Simulation summary

At the HISS level, a near-interface O vacancy in polar-face SiO2/4H-SiC interface model 3 (0.8 Å into the amorphous SiO2 from interface 1, the Si face, (0001), of 4H-SiC against SiO2, at a site bonded to 2 Si) (remark: one site in one model; the same calculation in HSE06 missed its lab check) shows an effective correlation energy U (charge +1) of -1.77 eV.